Simulation summary

formula  symmetry  system  method  remark  result
HfOs  Pm-3m  r2SCAN structure  r2SCAN with spin–orbit coupling  -  ballistic-limit conductance per cross-sectional area, current crossing the (001) plane 0.240 ×10¹⁵ S/m²; ballistic-limit conductance per cross-sectional area, current crossing the (110) plane 0.242 ×10¹⁵ S/m²; ballistic-limit conductance per cross-sectional area, current crossing the (111) plane 0.243 ×10¹⁵ S/m²
Al3Ni  Pnma  r²SCAN meta-GGA geometry, axes labelled b, a, c from longest to shortest  LAK  -  ballistic-limit conductance per cross-sectional area, current crossing the (111) plane 0.480 ×10¹⁵ S/m²
Ta3Al2C  P4132  r2SCAN structure  PBEsol  -  ballistic-limit conductance per cross-sectional area, current crossing the (001) plane 0.214 ×10¹⁵ S/m²; ballistic-limit conductance per cross-sectional area, current crossing the (110) plane 0.205 ×10¹⁵ S/m²; ballistic-limit conductance per cross-sectional area, current crossing the (111) plane 0.206 ×10¹⁵ S/m²
Pt5HgP  P4/mmm  r2SCAN structure  PBEsol  -  ballistic-limit conductance per cross-sectional area, current crossing the (001) plane 0.462 ×10¹⁵ S/m²; ballistic-limit conductance per cross-sectional area, current crossing the (100) plane 0.490 ×10¹⁵ S/m²; ballistic-limit conductance per cross-sectional area, current crossing the (110) plane 0.487 ×10¹⁵ S/m²; ballistic-limit conductance per cross-sectional area, current crossing the (101) plane 0.498 ×10¹⁵ S/m²; ballistic-limit conductance per cross-sectional area, current crossing the (111) plane 0.498 ×10¹⁵ S/m²
YPd2Si  Pnma  r2SCAN structure, axes c < b < a  r2SCAN  -  ballistic-limit conductance per cross-sectional area, current crossing the (001) plane 0.186 ×10¹⁵ S/m²; ballistic-limit conductance per cross-sectional area, current crossing the (100) plane 0.247 ×10¹⁵ S/m²; ballistic-limit conductance per cross-sectional area, current crossing the (010) plane 0.333 ×10¹⁵ S/m²; ballistic-limit conductance per cross-sectional area, current crossing the (110) plane 0.284 ×10¹⁵ S/m²; ballistic-limit conductance per cross-sectional area, current crossing the (101) plane 0.216 ×10¹⁵ S/m²; ballistic-limit conductance per cross-sectional area, current crossing the (011) plane 0.249 ×10¹⁵ S/m²
La2Rh3Si5  Ibam  r²SCAN meta-GGA geometry, axes labelled b, a, c from longest to shortest  r2SCAN with spin–orbit coupling  -  ballistic-limit conductance per cross-sectional area, current crossing the (001) plane 0.339 ×10¹⁵ S/m²; ballistic-limit conductance per cross-sectional area, current crossing the (100) plane 0.229 ×10¹⁵ S/m²; ballistic-limit conductance per cross-sectional area, current crossing the (010) plane 0.278 ×10¹⁵ S/m²; ballistic-limit conductance per cross-sectional area, current crossing the (110) plane 0.260 ×10¹⁵ S/m²; ballistic-limit conductance per cross-sectional area, current crossing the (101) plane 0.313 ×10¹⁵ S/m²; ballistic-limit conductance per cross-sectional area, current crossing the (011) plane 0.329 ×10¹⁵ S/m²
Cu3Au-type Cu3Pt  -  relaxed using the r2SCAN functional  r2SCAN  -  ballistic-limit conductance per cross-sectional area, current crossing the (001) plane 0.802 ×10¹⁵ S/m²; ballistic-limit conductance per cross-sectional area, current crossing the (110) plane 0.872 ×10¹⁵ S/m²; ballistic-limit conductance per cross-sectional area, current crossing the (111) plane 0.879 ×10¹⁵ S/m²
Au3Hf  Pmmn  at the r2SCAN equilibrium geometry, lattice constants ordered a < c < b  PBEsol  -  ballistic-limit conductance per cross-sectional area, current crossing the (001) plane 0.363 ×10¹⁵ S/m²; ballistic-limit conductance per cross-sectional area, current crossing the (100) plane 0.485 ×10¹⁵ S/m²; ballistic-limit conductance per cross-sectional area, current crossing the (010) plane 0.696 ×10¹⁵ S/m²; ballistic-limit conductance per cross-sectional area, current crossing the (110) plane 0.550 ×10¹⁵ S/m²; ballistic-limit conductance per cross-sectional area, current crossing the (101) plane 0.457 ×10¹⁵ S/m²; ballistic-limit conductance per cross-sectional area, current crossing the (011) plane 0.545 ×10¹⁵ S/m²
Al2CoY  Cmcm  at the r2SCAN equilibrium geometry, lattice constants ordered a < c < b  HSE06  -  ballistic-limit conductance per cross-sectional area, current crossing the (001) plane 0.554 ×10¹⁵ S/m²; ballistic-limit conductance per cross-sectional area, current crossing the (100) plane 0.622 ×10¹⁵ S/m²; ballistic-limit conductance per cross-sectional area, current crossing the (010) plane 0.420 ×10¹⁵ S/m²; ballistic-limit conductance per cross-sectional area, current crossing the (110) plane 0.612 ×10¹⁵ S/m²; ballistic-limit conductance per cross-sectional area, current crossing the (101) plane 0.614 ×10¹⁵ S/m²; ballistic-limit conductance per cross-sectional area, current crossing the (011) plane 0.544 ×10¹⁵ S/m²
Au2InY2  P4/mbm  relaxed using the r2SCAN functional  LAK  -  ballistic-limit conductance per cross-sectional area, current crossing the (001) plane 0.624 ×10¹⁵ S/m²; ballistic-limit conductance per cross-sectional area, current crossing the (100) plane 0.305 ×10¹⁵ S/m²; ballistic-limit conductance per cross-sectional area, current crossing the (110) plane 0.296 ×10¹⁵ S/m²; ballistic-limit conductance per cross-sectional area, current crossing the (101) plane 0.601 ×10¹⁵ S/m²; ballistic-limit conductance per cross-sectional area, current crossing the (111) plane 0.578 ×10¹⁵ S/m²
NiAs-type RhBi  P63/mmc  r2SCAN structure  HSE06  the lattice has imaginary phonons at 295 K in one or more functionals  ballistic-limit conductance per cross-sectional area, current crossing the (0001) plane 0.679 ×10¹⁵ S/m²; ballistic-limit conductance per cross-sectional area, current crossing the (10-10) plane 0.850 ×10¹⁵ S/m²; ballistic-limit conductance per cross-sectional area, current crossing the (11-20) plane 0.834 ×10¹⁵ S/m²; ballistic-limit conductance per cross-sectional area, current crossing the (10-11) plane 0.774 ×10¹⁵ S/m²
AuNaSn  Pnma  crystal structure from r2SCAN, cell edges b, a, c in order of increasing length  r2SCAN with spin–orbit coupling  -  ballistic-limit conductance per cross-sectional area, current crossing the (001) plane 0.286 ×10¹⁵ S/m²; ballistic-limit conductance per cross-sectional area, current crossing the (100) plane 0.212 ×10¹⁵ S/m²; ballistic-limit conductance per cross-sectional area, current crossing the (010) plane 0.345 ×10¹⁵ S/m²; ballistic-limit conductance per cross-sectional area, current crossing the (110) plane 0.315 ×10¹⁵ S/m²; ballistic-limit conductance per cross-sectional area, current crossing the (101) plane 0.265 ×10¹⁵ S/m²; ballistic-limit conductance per cross-sectional area, current crossing the (011) plane 0.337 ×10¹⁵ S/m²
CsCl-type LaAg  Pm-3m  r2SCAN structure  HSE06  the lattice has imaginary phonons at 295 K in one or more functionals  ballistic-limit conductance per cross-sectional area, current crossing the (001) plane 0.553 ×10¹⁵ S/m²; ballistic-limit conductance per cross-sectional area, current crossing the (110) plane 0.599 ×10¹⁵ S/m²; ballistic-limit conductance per cross-sectional area, current crossing the (111) plane 0.629 ×10¹⁵ S/m²
Pd3Te2  Cmcm  at the r2SCAN equilibrium geometry, lattice constants ordered a < c < b  LAK  -  ballistic-limit conductance per cross-sectional area, current crossing the (001) plane 0.642 ×10¹⁵ S/m²; ballistic-limit conductance per cross-sectional area, current crossing the (100) plane 0.612 ×10¹⁵ S/m²; ballistic-limit conductance per cross-sectional area, current crossing the (010) plane 0.415 ×10¹⁵ S/m²; ballistic-limit conductance per cross-sectional area, current crossing the (110) plane 0.598 ×10¹⁵ S/m²; ballistic-limit conductance per cross-sectional area, current crossing the (101) plane 0.624 ×10¹⁵ S/m²; ballistic-limit conductance per cross-sectional area, current crossing the (011) plane 0.616 ×10¹⁵ S/m²
rock-salt SnAs  Fm-3m  r2SCAN structure  r2SCAN  -  ballistic-limit conductance per cross-sectional area, current crossing the (001) plane 0.689 ×10¹⁵ S/m²; ballistic-limit conductance per cross-sectional area, current crossing the (110) plane 0.792 ×10¹⁵ S/m²; ballistic-limit conductance per cross-sectional area, current crossing the (111) plane 0.838 ×10¹⁵ S/m²
A15 AsV3  Pm-3n  relaxed using the r2SCAN functional  r2SCAN  -  ballistic-limit conductance per cross-sectional area, current crossing the (001) plane 0.301 ×10¹⁵ S/m²; ballistic-limit conductance per cross-sectional area, current crossing the (110) plane 0.311 ×10¹⁵ S/m²; ballistic-limit conductance per cross-sectional area, current crossing the (111) plane 0.318 ×10¹⁵ S/m²
BeNi  Pm-3m  relaxed using the r2SCAN functional  r2SCAN  the lattice has imaginary phonons at 295 K in one or more functionals  ballistic-limit conductance per cross-sectional area, current crossing the (001) plane 0.997 ×10¹⁵ S/m²; ballistic-limit conductance per cross-sectional area, current crossing the (110) plane 0.964 ×10¹⁵ S/m²; ballistic-limit conductance per cross-sectional area, current crossing the (111) plane 0.993 ×10¹⁵ S/m²
Cu3Ti-type Cu3Sn  -  at the r2SCAN equilibrium geometry, lattice constants ordered a < c < b  PBEsol  -  ballistic-limit conductance per cross-sectional area, current crossing the (001) plane 0.733 ×10¹⁵ S/m²; ballistic-limit conductance per cross-sectional area, current crossing the (100) plane 0.750 ×10¹⁵ S/m²; ballistic-limit conductance per cross-sectional area, current crossing the (010) plane 0.798 ×10¹⁵ S/m²; ballistic-limit conductance per cross-sectional area, current crossing the (110) plane 0.793 ×10¹⁵ S/m²; ballistic-limit conductance per cross-sectional area, current crossing the (101) plane 0.785 ×10¹⁵ S/m²; ballistic-limit conductance per cross-sectional area, current crossing the (011) plane 0.755 ×10¹⁵ S/m²
Pd5SeZn  P4/mmm  relaxed using the r2SCAN functional  HSE06  -  ballistic-limit conductance per cross-sectional area, current crossing the (001) plane 0.285 ×10¹⁵ S/m²; ballistic-limit conductance per cross-sectional area, current crossing the (100) plane 0.212 ×10¹⁵ S/m²; ballistic-limit conductance per cross-sectional area, current crossing the (110) plane 0.213 ×10¹⁵ S/m²; ballistic-limit conductance per cross-sectional area, current crossing the (101) plane 0.237 ×10¹⁵ S/m²; ballistic-limit conductance per cross-sectional area, current crossing the (111) plane 0.225 ×10¹⁵ S/m²
LiPdIn2  Fm-3m  -  PBEsol  not checked against measurements  ballistic-limit conductance per cross-sectional area, current crossing the (001) plane 0.604 ×10¹⁵ S/m²; ballistic-limit conductance per cross-sectional area, current crossing the (110) plane 0.617 ×10¹⁵ S/m²; ballistic-limit conductance per cross-sectional area, current crossing the (111) plane 0.641 ×10¹⁵ S/m²; ⟨G/A⟩ in the ballistic limit, averaged over all plane normals 0.622 ×10¹⁵ S/m²
Ti6Ge5  Ibam  r2SCAN structure, axes c < a < b  HSE06  -  ballistic-limit conductance per cross-sectional area, current crossing the (111) plane 0.357 ×10¹⁵ S/m²
ullmannite-type PdSSb  -  relaxed using the r2SCAN functional  PBEsol  -  ballistic-limit conductance per cross-sectional area, current crossing the (001) plane 0.251 ×10¹⁵ S/m²; ballistic-limit conductance per cross-sectional area, current crossing the (110) plane 0.247 ×10¹⁵ S/m²; ballistic-limit conductance per cross-sectional area, current crossing the (111) plane 0.249 ×10¹⁵ S/m²
Li2Pd  P6/mmm  relaxed using the r2SCAN functional  r2SCAN  the lattice has imaginary phonons at 295 K in one or more functionals  ballistic-limit conductance per cross-sectional area, current crossing the (0001) plane 0.830 ×10¹⁵ S/m²; ballistic-limit conductance per cross-sectional area, current crossing the (10-10) plane 0.415 ×10¹⁵ S/m²; ballistic-limit conductance per cross-sectional area, current crossing the (11-20) plane 0.400 ×10¹⁵ S/m²; ballistic-limit conductance per cross-sectional area, current crossing the (10-11) plane 0.716 ×10¹⁵ S/m²
Rh5Y  P6/mmm  -  PBEsol  not checked against measurements; the lattice has imaginary phonons at 295 K in one or more functionals  ballistic-limit conductance per cross-sectional area, current crossing the (0001) plane 1.16 ×10¹⁵ S/m²; ballistic-limit conductance per cross-sectional area, current crossing the (10-10) plane 0.897 ×10¹⁵ S/m²; ballistic-limit conductance per cross-sectional area, current crossing the (11-20) plane 0.934 ×10¹⁵ S/m²; ballistic-limit conductance per cross-sectional area, current crossing the (10-11) plane 1.13 ×10¹⁵ S/m²; ⟨G/A⟩ in the ballistic limit, averaged over all plane normals 1.05 ×10¹⁵ S/m²
Ca5CdCu2  I4/mcm  relaxed using the r2SCAN functional  PBEsol  -  ballistic-limit conductance per cross-sectional area, current crossing the (001) plane 0.281 ×10¹⁵ S/m²; ballistic-limit conductance per cross-sectional area, current crossing the (100) plane 0.362 ×10¹⁵ S/m²; ballistic-limit conductance per cross-sectional area, current crossing the (110) plane 0.360 ×10¹⁵ S/m²; ballistic-limit conductance per cross-sectional area, current crossing the (101) plane 0.348 ×10¹⁵ S/m²; ballistic-limit conductance per cross-sectional area, current crossing the (111) plane 0.358 ×10¹⁵ S/m²
In7K2Sr  Cmcm  structure optimized with r2SCAN, axes chosen so that c > b > a  r2SCAN  -  ballistic-limit conductance per cross-sectional area, current crossing the (111) plane 0.195 ×10¹⁵ S/m²
PdSn3  Cmce  crystal structure from r²SCAN, cell edges b, c, a in order of increasing length  r2SCAN with spin–orbit coupling  -  ballistic-limit conductance per cross-sectional area, current crossing the (111) plane 0.380 ×10¹⁵ S/m²
Na3Hg2  P42/mnm  r2SCAN structure  LAK  -  ballistic-limit conductance per cross-sectional area, current crossing the (001) plane 0.349 ×10¹⁵ S/m²; ballistic-limit conductance per cross-sectional area, current crossing the (100) plane 0.239 ×10¹⁵ S/m²; ballistic-limit conductance per cross-sectional area, current crossing the (110) plane 0.240 ×10¹⁵ S/m²; ballistic-limit conductance per cross-sectional area, current crossing the (101) plane 0.328 ×10¹⁵ S/m²; ballistic-limit conductance per cross-sectional area, current crossing the (111) plane 0.308 ×10¹⁵ S/m²
Cu3Au-type Ir3Sc  -  -  HSE06  not checked against measurements  ballistic-limit conductance per cross-sectional area, current crossing the (001) plane 1.04 ×10¹⁵ S/m²; ballistic-limit conductance per cross-sectional area, current crossing the (110) plane 1.02 ×10¹⁵ S/m²; ballistic-limit conductance per cross-sectional area, current crossing the (111) plane 1.03 ×10¹⁵ S/m²; ⟨G/A⟩ in the ballistic limit, averaged over all plane normals 1.04 ×10¹⁵ S/m²
Al3Hf2  Fdd2  r²SCAN meta-GGA geometry, axes labelled b, a, c from longest to shortest  r2SCAN  -  ballistic-limit conductance per cross-sectional area, current crossing the (001) plane 0.496 ×10¹⁵ S/m²; ballistic-limit conductance per cross-sectional area, current crossing the (100) plane 0.383 ×10¹⁵ S/m²; ballistic-limit conductance per cross-sectional area, current crossing the (010) plane 0.332 ×10¹⁵ S/m²; ballistic-limit conductance per cross-sectional area, current crossing the (110) plane 0.359 ×10¹⁵ S/m²; ballistic-limit conductance per cross-sectional area, current crossing the (101) plane 0.462 ×10¹⁵ S/m²; ballistic-limit conductance per cross-sectional area, current crossing the (011) plane 0.474 ×10¹⁵ S/m²
AlPtZr  P-62m  relaxed using the r2SCAN functional  r2SCAN  -  ballistic-limit conductance per cross-sectional area, current crossing the (0001) plane 0.631 ×10¹⁵ S/m²; ballistic-limit conductance per cross-sectional area, current crossing the (10-10) plane 0.304 ×10¹⁵ S/m²; ballistic-limit conductance per cross-sectional area, current crossing the (11-20) plane 0.296 ×10¹⁵ S/m²; ballistic-limit conductance per cross-sectional area, current crossing the (10-11) plane 0.559 ×10¹⁵ S/m²
C54 Si2Ti  -  a shortest, b intermediate, c longest  LAK  not checked against measurements  ballistic-limit conductance per cross-sectional area, current crossing the (001) plane 0.539 ×10¹⁵ S/m²; ballistic-limit conductance per cross-sectional area, current crossing the (100) plane 0.676 ×10¹⁵ S/m²; ballistic-limit conductance per cross-sectional area, current crossing the (010) plane 0.598 ×10¹⁵ S/m²; ballistic-limit conductance per cross-sectional area, current crossing the (110) plane 0.660 ×10¹⁵ S/m²; ballistic-limit conductance per cross-sectional area, current crossing the (101) plane 0.649 ×10¹⁵ S/m²; ballistic-limit conductance per cross-sectional area, current crossing the (011) plane 0.617 ×10¹⁵ S/m²